Simulation summary

## C16H4N2S2F6 (P-1)
HSE06 results
computed VBM–CBM gap: 2.9 eV

## CsK<sub>2</sub>TiBr<sub>6</sub> (No. 1)
r2SCAN+U+rVV10 results
cell volume per atom: 38 Å³/atom